At the rev-vdW-DF2 level, InBN2 (Cm) (at 12 GPa) shows a density of states within about 0.4 eV of the Fermi energy of 0.078 states/eV per atom.